Relaxed structures from a DFT study of a Si vacancy near the interface of SiO2 on Si0.75Ge0.25(001) strained to Si

They can include metastable forms and reference structures, such as a clean host or a free molecule. Learned potentials proposed many of the starting structures, and made any amorphous part.

A periodic cell (Ge40H12O138Si225, charge +2), relaxed in HSE06:
415
Lattice="10.8886 10.8886 0 -10.8886 10.8886 0 0.5327 0.1803 30.2467" pbc="T T T"
O -8.061 8.192 0.179
O 2.824 8.194 0.181
O -2.557 2.713 0.282
O -2.553 13.596 0.279
Si 1.667 7.097 0.606
Si -6.941 9.314 0.642
Si 3.946 9.315 0.642
Si -6.473 15.011 0.635
Si 4.42 15.014 0.637
Si 1.669 17.985 0.605
Si -9.601 12.156 0.713
Si 1.291 12.153 0.715
Si -3.42 7.369 0.788
Si -1.73 9.104 0.757
Si -3.631 12.449 0.769
Si 7.257 12.453 0.773
Si -1.435 14.664 0.849
Si -3.423 18.262 0.779
Si -1.732 19.996 0.753
Si -1.439 3.78 0.856
Si 2.83 5.419 1.856
Si 2.834 16.31 1.856
Si -2.56 5.517 2.002
Si -5.295 8.199 1.953
Si 0.102 8.198 1.979
Si 5.592 8.2 1.952
Si -8.061 10.917 1.98
Si 2.829 10.915 1.986
Si -2.561 16.406 1.983
Si 0.103 19.091 1.972
Si -2.587 10.846 2.102
Si 8.304 10.85 2.102
Si -5.205 13.65 2.052
Si 5.686 13.655 2.058
Si 0.066 2.607 2.182
Si 0.069 13.494 2.179
Si 1.519 4.067 3.317
Si -6.676 6.779 3.265
Si 4.211 6.779 3.262
Si -9.411 9.546 3.347
Si -6.674 12.291 3.321
Si 4.218 12.292 3.323
Si 1.521 14.955 3.312
Si -3.89 4.14 3.412
Si -1.177 6.806 3.392
Si -4.024 9.546 3.409
Si 1.479 9.543 3.351
Si 6.865 9.55 3.405
Si -3.889 15.03 3.394
Si -1.181 17.694 3.374
Si -1.264 12.168 3.513
Si 9.624 12.171 3.519
Si -8.008 8.173 4.659
Si -2.588 8.183 4.719
Si 2.879 8.165 4.665
Si -8.009 13.641 4.715
Si 2.885 13.648 4.715
Ge -5.351 16.333 4.735
Ge 0.157 16.298 4.745
Ge 5.539 16.342 4.748
Si -2.581 19.077 4.707
Si -2.567 2.752 4.789
Ge 0.157 5.401 4.763
Ge 0.127 10.817 4.836
Ge -5.377 10.908 4.779
Ge 5.52 10.914 4.782
Si -2.574 13.638 4.772
Ge 0.133 21.711 4.837
Ge 1.548 6.826 6.139
Si -6.726 9.503 6.137
Si 4.164 9.507 6.131
Ge 1.528 12.274 6.142
Si -6.69 14.966 6.147
Ge -3.943 17.727 6.129
Ge 1.544 17.716 6.123
Si -1.213 4.057 6.182
Ge -3.942 6.838 6.156
Si -1.268 9.475 6.188
Ge -9.365 12.28 6.155
Ge -3.954 12.29 6.165
Ge 6.933 12.292 6.18
Si -1.213 14.945 6.152
Si 4.198 14.967 6.155
Si -1.271 20.367 6.184
Si -2.576 5.424 7.521
Si 0.117 8.145 7.53
Si -5.348 8.199 7.533
Si 5.553 8.196 7.518
Si -8.036 10.868 7.532
Si -2.603 10.872 7.538
Si 2.854 10.869 7.531
Si 8.313 10.886 7.549
Si -5.344 13.634 7.534
Si 0.128 13.615 7.542
Si 5.555 13.652 7.549
Si -2.574 16.312 7.488
Si 2.881 16.344 7.541
Si 0.129 19.048 7.517
Si 0.134 2.723 7.566
Si 2.881 5.427 7.55
Si -1.237 17.676 8.838
Si 1.523 4.062 8.905
Si -1.237 6.789 8.879
Si 4.206 6.854 8.899
Si -3.97 9.53 8.9
Si 1.488 9.503 8.872
Si 6.904 9.545 8.883
Si -1.229 12.241 8.886
Si -6.702 12.27 8.868
Si 4.187 12.275 8.858
Si 9.642 12.261 8.925
Si 1.531 14.936 8.871
Si -3.922 14.962 8.852
Si 6.959 14.97 8.896
Si 4.203 17.724 8.918
Si 1.484 20.397 8.884
Si -2.595 8.153 10.221
Ge 0.141 16.34 10.248
Si -2.537 19.075 10.194
Ge 0.116 5.404 10.269
Si 2.841 8.189 10.282
Ge 0.104 10.842 10.279
Ge -5.368 10.912 10.271
Ge 5.535 10.929 10.269
Si -8 13.614 10.28
Si -2.631 13.591 10.26
Si 2.893 13.635 10.271
Si 8.301 13.637 10.297
Ge -5.318 16.268 10.265
Ge 5.584 16.331 10.283
Si 2.842 19.09 10.286
Ge 0.121 21.746 10.293
Ge 6.824 6.984 11.541
Si -1.059 14.762 11.508
Si -1.291 9.464 11.636
Si 4.147 9.588 11.645
Ge 1.536 12.246 11.635
Si -1.235 4.069 11.701
Ge -3.91 6.826 11.701
Ge 1.505 6.786 11.684
Si 9.608 9.481 11.658
Si -6.729 9.569 11.683
Ge -9.353 12.252 11.686
Ge -4.001 12.296 11.721
Ge 6.893 12.316 11.713
Si -6.666 14.951 11.703
Si 4.23 14.963 11.686
Ge 1.513 17.686 11.707
Si 0.145 2.718 13.037
Si 0.041 8.107 13.013
Si -5.339 8.235 12.99
Si 5.517 8.27 13.043
Si -2.656 10.81 12.983
Si 8.223 10.825 12.987
Si -0.054 18.906 13.02
Si -2.554 5.428 13.101
Si 2.911 5.426 13.069
Si -8.032 10.897 13.136
Si 2.852 10.907 13.141
Si 0.161 13.588 13.087
Si 2.922 16.311 13.073
Si 5.532 13.682 13.168
Si -5.247 13.775 13.16
Si 9.608 12.182 14.243
Si 1.417 9.438 14.308
Si -1.291 12.171 14.252
Si 1.37 20.273 14.316
Si 1.549 4.046 14.397
Si 4.244 6.881 14.38
Si -4.011 9.521 14.416
Si 6.879 9.545 14.435
Si 1.562 14.948 14.414
Si 4.265 17.778 14.369
Si -1.251 6.804 14.5
Si 4.174 12.314 14.548
Si -6.659 12.355 14.549
Si 6.973 15.027 14.508
Si -3.723 15.221 14.466
Si -1.445 17.532 14.459
Si 10.881 10.749 15.579
Si 0.015 10.761 15.586
Si 2.798 8.173 15.703
Si 8.376 13.536 15.691
Si -2.48 13.597 15.668
Si 2.805 19.055 15.692
Ge 0.204 5.406 15.8
Ge -5.122 5.756 15.848
Ge 5.805 5.781 15.83
Si -2.635 8.219 15.808
Si 8.219 8.173 15.791
Ge 0.145 16.286 15.77
Si 3.015 2.975 15.932
Ge -5.306 10.921 15.881
Ge 5.56 10.924 15.902
Si 3.018 13.846 15.951
O -9.83 11.753 16.307
O 1.066 11.792 16.296
Si -0.808 3.613 16.965
Si -0.789 14.497 17.003
Si 4.217 4.601 17.052
Si 1.81 6.578 17.103
Si -6.935 9.632 17.086
Si 3.944 9.626 17.099
Si 9.397 9.734 17.067
Si -1.479 9.768 17.075
Si -3.598 12.082 17.113
Si 7.288 12.054 17.133
Si 4.194 15.492 17.072
Si 1.79 17.473 17.088
Si 0.809 1.999 17.44
O 2.318 2.613 17.421
Ge -3.96 7.189 17.515
Ge 6.906 7.207 17.544
Si 0.825 12.887 17.468
O 2.334 13.494 17.45
O 3.058 5.634 17.594
O 8.334 10.873 17.598
O -2.5 10.959 17.586
O 2.972 16.468 17.598
H -7.87 10.566 17.765
H 3.002 10.562 17.766
H -1.25 3.997 18.316
O -5.858 14.893 18.317
H -1.261 14.892 18.339
O 5.011 14.879 18.333
O 1.092 7.22 18.408
O -0.901 8.975 18.384
O -4.077 12.938 18.405
O 6.799 12.92 18.419
O 1.068 18.093 18.396
O -0.92 19.839 18.377
Si -5.562 8.585 18.618
Si 5.303 8.594 18.645
O 0.301 1.24 18.769
O 0.325 12.1 18.781
O -3.35 4.487 19.13
Si -4.571 14.315 19.096
Si 6.312 14.307 19.098
O -3.346 15.382 19.143
O -1.303 6.439 19.175
Si -0.26 7.691 19.153
O -1.313 17.317 19.192
Si -0.272 18.567 19.156
Si -2.874 6.03 19.39
O -4.967 9.878 19.446
Si -2.886 16.926 19.406
O 5.902 9.886 19.465
O -6.155 7.559 19.754
O 4.731 7.564 19.784
Si 0.03 1.268 20.362
Si 0.042 12.147 20.373
O 0.161 8.174 20.63
O -5.061 14.006 20.58
O 5.836 14.007 20.59
O 0.16 19.064 20.624
O -1.546 12.091 20.733
O 9.332 12.1 20.731
O 0.673 2.637 20.887
O 0.678 13.525 20.885
O -3.124 6.321 20.973
Si -5.248 10.428 20.953
Si 5.628 10.438 20.972
O -10.189 10.805 20.962
O 0.712 10.802 20.987
O -6.242 11.693 21.011
O 4.634 11.703 21.026
O -3.143 17.222 20.985
O -7.635 13.876 21.237
O 3.256 13.895 21.233
Si -6.323 7.688 21.37
Si 4.559 7.698 21.398
O -3.84 10.909 21.548
Si -6.181 13.247 21.459
Si 4.706 13.259 21.465
O 1.597 4.989 21.644
Si 0.05 9.458 21.608
O 7.038 10.919 21.561
Si 0.042 20.354 21.595
O 1.588 15.882 21.651
O 3.047 18.171 21.729
Si 1.781 3.37 21.796
O 3.04 7.289 21.751
O -5.947 9.215 21.772
O 4.93 9.227 21.796
O -1.53 9.728 21.846
O 9.349 9.732 21.829
Si -2.29 11.155 21.842
Si 8.593 11.161 21.841
Si 1.782 14.264 21.796
O -5.349 6.694 22.172
O 5.534 6.71 22.207
Si -3.862 6.122 22.412
Si -3.869 17.018 22.429
Si 2.329 6.092 22.573
Si 2.333 16.987 22.568
O -3.906 4.568 22.872
O -3.915 15.461 22.877
O 0.783 9.165 23.003
O -5.673 13.43 22.982
O 5.207 13.442 22.989
O 0.773 20.068 22.992
O 1.516 2.833 23.289
O -2.157 11.846 23.284
O 8.737 11.843 23.286
O 1.523 13.718 23.287
O 3.472 5.267 23.362
O 3.475 16.164 23.361
O -3.173 6.974 23.602
O -3.164 17.863 23.613
O 1.333 6.707 23.675
O 1.345 17.617 23.668
Si -4.69 14.397 23.833
Si 6.202 14.402 23.833
H 1.95 3.242 24.043
H 1.958 14.125 24.041
Si 0.66 8.08 24.189
Si 0.665 18.986 24.182
O -0.873 7.773 24.495
O -0.863 18.666 24.502
Si -2.802 12.104 24.734
Si 8.088 12.104 24.733
O -3.684 13.456 24.668
O 7.205 13.455 24.665
Si 3.916 5.124 24.898
Si -2.304 7.236 24.942
O -5.564 15.237 24.902
O 5.334 15.252 24.901
Si 3.919 16.017 24.896
Si -2.294 18.129 24.951
O -3.706 10.816 25.163
O 7.184 10.816 25.165
O 1.36 8.646 25.509
O 2.743 15.105 25.549
O 1.37 19.563 25.494
O 2.735 4.223 25.554
O 4.059 6.574 25.575
O 4.053 17.465 25.578
O -2.152 5.837 25.756
O -1.572 12.345 25.751
O 9.316 12.346 25.752
O -2.143 16.728 25.764
O -2.942 8.38 25.902
O 7.957 8.385 25.911
O -5.454 8.838 25.967
O 5.442 8.834 25.967
H -8.047 10.634 26.117
H 2.83 10.618 26.099
Si -4.012 9.569 26.159
Si 6.881 9.57 26.163
O 0.756 2.698 26.402
O 0.76 13.583 26.398
Si -6.351 7.672 26.665
Si 4.543 7.669 26.663
Si -8.742 9.465 26.666
Si 2.144 9.453 26.665
Si 2.032 14.467 26.849
Si -0.738 2.249 26.875
Si 2.029 3.579 26.854
Si -0.733 13.134 26.874
O -1.53 3.627 27.222
Si -1.915 5.205 27.227
O -1.523 14.513 27.223
Si -1.912 16.091 27.232
O -7.651 8.413 27.284
O 3.244 8.41 27.284
O -7.77 13.527 27.581
O 3.119 13.531 27.585
O -3.973 10.197 27.659
O 6.915 10.2 27.662
O -5.589 15.051 27.668
O 5.3 15.055 27.668
O 1.619 4.784 27.836
O -5.5 6.848 27.781
O 5.393 6.844 27.78
O 1.093 9.966 27.788
O 1.619 15.678 27.823
O 1.088 20.86 27.785
O -0.706 6.04 27.94
O -5.525 12.351 28.003
O 5.364 12.354 28.003
O -0.707 16.928 27.951
O -3.284 5.386 28.058
O -0.543 12.081 28.099
O 10.34 12.086 28.102
O -3.283 16.267 28.061
Si -6.323 13.728 28.261
Si 4.567 13.732 28.262
Si -4.863 16.348 28.336
Si 6.025 16.352 28.336
Si -4.734 11.136 28.732
Si 6.153 11.138 28.734
Si 0.577 5.544 28.799
Si 0.133 10.777 28.799
Si 11.017 10.78 28.798
Si 0.582 16.429 28.798
O -0.965 9.753 29.43
O 9.919 9.757 29.426
O 1.389 6.739 29.526
O 1.394 17.621 29.528
H -3.162 7.295 29.605
O -5.774 10.21 29.563
O 5.112 10.213 29.564
H -3.172 18.198 29.595
O -3.663 11.834 29.713
O 7.221 11.838 29.718
O -6.487 14.038 29.845
O 4.407 14.04 29.848
O 0.021 4.489 29.879
O 0.034 15.364 29.874
O -5.109 16.262 29.946
O 5.781 16.266 29.946
H 2.376 2.388 29.988
H 2.387 13.272 29.992
O -9.941 11.246 30.109
O 0.952 11.245 30.109

A periodic cell (Ge40H12O138Si225, charge +1, net moment 1 μB), relaxed in HSE06:
415
Lattice="10.8886 10.8886 0 -10.8886 10.8886 0 0.5327 0.1803 30.2467" pbc="T T T"
O -8.063 8.193 0.176
O 2.824 8.191 0.175
O -2.553 2.711 0.278
O -2.555 13.595 0.276
Si 1.666 7.095 0.607
Si -6.943 9.315 0.644
Si 3.944 9.312 0.643
Si -6.471 15.011 0.644
Si 4.418 15.016 0.639
Si 1.669 17.986 0.608
Si -9.598 12.156 0.716
Si 1.29 12.154 0.715
Si -3.42 7.373 0.783
Si -1.732 9.106 0.755
Si -3.632 12.451 0.775
Si 7.258 12.454 0.773
Si -3.423 18.259 0.782
Si -1.733 19.994 0.758
Si -1.436 3.78 0.854
Si -1.438 14.663 0.852
Si 2.83 5.419 1.859
Si 2.833 16.311 1.858
Si -2.555 5.522 1.99
Si -5.295 8.201 1.952
Si 0.099 8.196 1.975
Si 5.591 8.198 1.952
Si -8.059 10.918 1.983
Si 2.826 10.913 1.982
Si -2.56 16.404 1.987
Si 0.103 19.089 1.975
Si -2.586 10.846 2.102
Si 8.304 10.85 2.102
Si -5.204 13.65 2.059
Si 5.687 13.655 2.055
Si 0.07 2.609 2.181
Si 0.066 13.493 2.181
Si 1.521 4.067 3.322
Si -6.672 6.781 3.264
Si 4.212 6.777 3.264
Si -9.408 9.546 3.348
Si 1.474 9.539 3.346
Si -6.671 12.289 3.329
Si 4.217 12.29 3.317
Si 1.521 14.955 3.312
Si -3.881 4.147 3.397
Si -1.18 6.806 3.392
Si -4.023 9.548 3.411
Si 6.864 9.549 3.405
Si -3.887 15.029 3.401
Si -1.179 17.691 3.378
Si -1.265 12.167 3.517
Si 9.628 12.172 3.515
Ge -5.338 5.452 4.738
Si -8.006 8.171 4.659
Si -2.588 8.189 4.723
Si 2.872 8.163 4.659
Si -8.003 13.644 4.721
Si 2.886 13.643 4.709
Ge -5.349 16.333 4.741
Ge 0.157 16.294 4.749
Si -2.583 19.073 4.706
Si -2.564 2.759 4.776
Ge 0.158 5.404 4.764
Ge 0.127 10.811 4.834
Ge -5.369 10.91 4.788
Ge 5.517 10.913 4.777
Si -2.572 13.638 4.779
Ge 0.137 21.711 4.833
Ge 1.548 6.822 6.142
Si -6.722 9.499 6.139
Si 4.158 9.502 6.12
Ge 1.526 12.271 6.136
Si 4.212 14.966 6.136
Ge -3.938 17.724 6.136
Ge 1.549 17.713 6.121
Si -1.21 4.053 6.181
Ge -3.942 6.839 6.156
Si -1.275 9.482 6.197
Ge -9.362 12.277 6.156
Ge -3.95 12.293 6.181
Ge 6.938 12.302 6.16
Si -1.211 14.943 6.161
Si -6.685 14.966 6.158
Si -1.267 20.367 6.175
Si -2.571 5.425 7.517
Si 0.115 8.148 7.526
Si -5.347 8.198 7.543
Si 5.538 8.194 7.503
Si -8.03 10.867 7.534
Si 2.853 10.865 7.519
Si 8.305 10.891 7.522
Si 0.135 13.603 7.537
Si 5.558 13.648 7.536
Si -2.569 16.312 7.499
Si 2.897 16.329 7.52
Si 0.124 19.04 7.51
Si 0.137 2.716 7.571
Si 2.888 5.434 7.557
Si -2.589 10.892 7.564
Si -5.332 13.645 7.553
Si 6.909 9.548 8.84
Si 4.193 12.27 8.846
Si 1.553 14.931 8.84
Si -1.226 17.677 8.849
Si 1.529 4.056 8.907
Si -1.235 6.79 8.88
Si 4.223 6.836 8.908
Si -3.971 9.538 8.905
Si 1.481 9.508 8.865
Si 9.639 12.242 8.919
Si -6.697 12.27 8.872
Si -1.237 12.277 8.924
Si -3.914 14.97 8.885
Si 6.961 14.968 8.884
Si 4.199 17.711 8.916
Si 1.487 20.386 8.872
Si 8.28 8.18 10.145
Si -2.591 8.161 10.22
Ge 5.534 10.912 10.24
Ge 0.164 16.273 10.19
Ge 0.121 5.4 10.269
Si 2.839 8.191 10.256
Ge -5.364 10.922 10.286
Ge 0.121 10.855 10.282
Si -7.991 13.613 10.29
Si 2.898 13.619 10.252
Si 8.305 13.635 10.281
Si -2.571 13.664 10.308
Ge -5.28 16.324 10.282
Ge 5.588 16.322 10.281
Si 2.833 19.079 10.285
Ge 0.121 21.717 10.291
Si -1.284 9.476 11.633
Si 4.152 9.572 11.631
Si -1.296 20.294 11.613
Si -1.235 4.06 11.697
Ge -3.913 6.832 11.692
Ge 1.516 6.788 11.675
Si -6.742 9.559 11.68
Ge -9.358 12.23 11.683
Ge -3.976 12.322 11.707
Ge 1.551 12.254 11.659
Ge 6.889 12.309 11.68
Si 4.227 14.947 11.675
Si -6.634 14.96 11.686
Si -1.172 15.009 11.679
Ge 1.48 17.647 11.672
Ge -3.847 17.733 11.669
Si 5.514 8.198 12.918
Si 8.268 10.834 12.923
Si 0.145 2.704 13.037
Si 0.046 8.107 13.003
Si -5.343 8.235 12.99
Si -2.648 10.826 12.982
Si 0.17 13.61 13.016
Si -0.229 18.69 12.986
Si -2.553 5.433 13.087
Si 2.922 5.417 13.054
Si -8.104 10.82 13.141
Si 2.872 10.89 13.118
Si 2.919 16.303 13.055
Si -2.21 16.627 13.063
Si 5.542 13.668 13.158
Si -5.26 13.752 13.163
Si -1.26 12.196 14.225
Si 1.421 9.443 14.296
Si 6.836 9.552 14.256
Si 9.598 12.174 14.25
Si 1.23 20.132 14.288
Si 1.56 4.039 14.384
Si 4.26 6.886 14.352
Si -4.008 9.528 14.406
Si 1.577 14.916 14.388
Si -3.686 15.199 14.45
Si 4.246 17.777 14.356
Si -1.247 6.802 14.489
Si -6.691 12.309 14.522
Si 6.962 15.043 14.49
Si 4.199 12.285 14.551
Si 10.852 10.705 15.57
Si 0.016 10.772 15.567
Si 2.801 8.164 15.676
Si -2.47 13.573 15.675
Si 8.371 13.567 15.671
Si 2.765 19.04 15.678
Ge 0.213 5.401 15.784
Ge 5.792 5.734 15.789
Ge -5.133 5.764 15.842
Si -2.631 8.22 15.794
Ge 0.213 16.259 15.781
Si 3.024 2.948 15.912
Ge -5.309 10.919 15.878
Ge 5.644 10.887 15.953
Si 3.046 13.845 15.982
Si 7.812 8.587 16.073
O -9.833 11.692 16.29
O 1.072 11.784 16.303
Si -0.79 3.599 16.948
Si 4.217 4.586 17.032
Si -0.783 14.495 16.998
Si 1.817 6.569 17.089
Si -6.952 9.623 17.053
Si 3.943 9.62 17.074
Si -1.474 9.768 17.057
Si -3.589 12.077 17.104
Si 4.195 15.524 17.104
Si 1.794 17.471 17.105
Si 9.377 9.879 17.179
Si 7.33 12.135 17.177
Si 0.813 1.957 17.41
O 2.318 2.571 17.396
Ge -3.957 7.196 17.506
Si 0.829 12.88 17.471
O 2.344 13.479 17.465
O 3.053 5.614 17.584
Ge 6.786 7.134 17.581
O -2.507 10.94 17.59
H 3.041 10.603 17.729
O 2.995 16.504 17.652
H -7.87 10.554 17.761
O 8.465 11.11 17.777
H -1.235 3.968 18.305
O -5.86 14.884 18.308
H -1.246 14.901 18.337
O 1.104 7.214 18.399
O -0.883 8.977 18.366
O -4.065 12.938 18.404
O 6.726 12.978 18.418
O 4.997 14.964 18.399
O 1.049 18.122 18.394
O -0.95 19.866 18.412
Si -5.579 8.58 18.593
Si 5.214 8.574 18.684
O 0.325 1.215 18.76
O 0.34 12.091 18.79
Si -0.247 7.696 19.137
Si -4.57 14.312 19.085
Si 6.295 14.361 19.132
O -3.356 15.399 19.14
O -3.338 4.503 19.159
O -1.294 6.447 19.177
O -1.335 17.344 19.196
Si -0.282 18.588 19.163
Si -2.868 6.053 19.393
O -4.997 9.882 19.422
Si -2.894 16.934 19.423
O 5.87 9.853 19.481
O -6.157 7.558 19.744
O 4.628 7.577 19.836
Si 0.047 1.268 20.351
Si 0.046 12.143 20.377
O 0.176 8.18 20.616
O -5.051 14.012 20.576
O 5.835 14.029 20.623
O 0.155 19.068 20.636
O -1.543 12.084 20.731
O 9.352 12.106 20.733
O 0.689 2.642 20.866
Si -5.256 10.427 20.931
O 0.673 13.523 20.895
O -3.116 6.343 20.981
Si 5.63 10.435 20.985
O -10.175 10.809 20.968
O 0.717 10.804 21.005
O -6.24 11.7 21.004
O 4.648 11.708 21.038
O -3.163 17.234 20.996
O -7.625 13.891 21.235
O 3.252 13.885 21.256
Si -6.325 7.69 21.357
Si 4.525 7.715 21.455
O -3.84 10.892 21.521
O 7.055 10.912 21.535
Si -6.173 13.253 21.451
Si 4.709 13.264 21.485
O 1.597 4.997 21.647
Si 0.054 9.452 21.607
Si 0.053 20.361 21.605
O 1.589 15.881 21.651
O 3.046 18.171 21.723
Si 1.788 3.377 21.786
O 3.012 7.324 21.839
O -5.956 9.219 21.759
O 4.937 9.238 21.837
O -1.528 9.719 21.841
Si -2.293 11.143 21.831
Si 8.603 11.172 21.838
Si 1.776 14.263 21.805
O 9.363 9.746 21.85
O -5.35 6.701 22.167
O 5.514 6.71 22.224
Si -3.862 6.134 22.413
Si -3.885 17.025 22.442
Si 2.305 6.09 22.608
Si 2.336 16.988 22.564
O -3.907 4.579 22.877
O -3.918 15.466 22.882
O 0.781 9.144 23.002
O -5.668 13.431 22.977
O 5.209 13.443 23.01
O 0.787 20.072 23
O 1.515 2.831 23.276
O -2.174 11.835 23.274
O 8.719 11.866 23.28
O 1.508 13.729 23.299
O 3.457 5.261 23.379
O 3.477 16.166 23.359
O -3.181 6.983 23.609
O -3.181 17.873 23.622
O 1.288 6.678 23.706
O 1.347 17.616 23.666
Si -4.69 14.395 23.834
Si 6.204 14.415 23.843
H 1.949 3.23 24.033
H 1.943 14.138 24.052
Si 0.646 8.075 24.2
Si 0.665 18.982 24.183
O -0.891 7.801 24.514
O -0.868 18.661 24.482
Si -2.803 12.098 24.728
Si 8.082 12.113 24.735
O -3.682 13.454 24.665
O 7.206 13.47 24.68
Si 3.914 5.116 24.91
O -5.565 15.233 24.903
O 5.334 15.267 24.907
Si 3.916 16.024 24.897
Si -2.316 7.242 24.952
Si -2.296 18.135 24.952
O -3.707 10.813 25.166
O 7.178 10.822 25.159
O 1.365 8.642 25.509
O 2.74 15.112 25.548
O 1.355 19.55 25.506
O 2.737 4.208 25.56
O 4.059 6.567 25.583
O 4.045 17.475 25.574
O -1.565 12.344 25.735
O -2.151 5.838 25.755
O 9.315 12.343 25.751
O -2.147 16.735 25.763
O -2.962 8.374 25.919
O 7.966 8.398 25.91
O -5.468 8.849 25.972
O 5.447 8.828 25.962
H -8.057 10.624 26.107
H 2.83 10.617 26.095
Si -4.022 9.572 26.167
Si 6.881 9.575 26.161
O 0.754 2.691 26.403
O 0.761 13.586 26.393
Si -6.359 7.676 26.668
Si 4.547 7.667 26.667
Si -8.751 9.461 26.67
Si 2.146 9.453 26.666
Si 2.031 14.47 26.85
Si -0.741 2.246 26.878
Si 2.025 3.573 26.861
Si -0.733 13.133 26.864
O -1.533 3.626 27.217
Si -1.917 5.205 27.227
O -1.527 14.511 27.208
Si -1.913 16.09 27.229
O -7.66 8.411 27.29
O 3.249 8.413 27.283
O -7.776 13.524 27.592
O 3.119 13.531 27.579
O -3.977 10.204 27.663
O 6.912 10.206 27.658
O -5.599 15.055 27.668
O 5.297 15.055 27.665
O 1.615 4.788 27.827
O -5.503 6.847 27.776
O 5.399 6.845 27.782
O 1.091 9.967 27.782
O 1.618 15.678 27.824
O 1.082 20.865 27.784
O -0.708 6.04 27.94
O -0.707 16.924 27.945
O -5.527 12.355 28.001
O 5.361 12.355 28.003
O -3.289 5.387 28.052
O -0.547 12.078 28.087
O 10.333 12.084 28.103
O -3.286 16.26 28.056
Si -6.326 13.73 28.268
Si 4.565 13.733 28.263
Si -4.864 16.346 28.341
Si 6.021 16.353 28.336
Si -4.74 11.14 28.738
Si 6.151 11.14 28.737
Si 0.576 5.543 28.799
Si 0.13 10.778 28.796
Si 11.012 10.781 28.805
Si 0.58 16.428 28.801
O -0.967 9.755 29.424
O 9.917 9.755 29.427
O 1.391 6.736 29.523
O 1.391 17.62 29.527
H -3.165 7.305 29.598
O -5.782 10.213 29.56
O 5.112 10.21 29.561
H -3.168 18.197 29.596
O -3.669 11.839 29.716
O 7.223 11.841 29.714
O 4.402 14.045 29.845
O 0.023 4.479 29.868
O -6.484 14.038 29.85
O 0.027 15.361 29.869
O -5.107 16.26 29.947
O 5.779 16.267 29.942
H 2.378 2.384 29.987
H 2.383 13.275 29.993
O -9.941 11.249 30.109
O 0.952 11.251 30.099
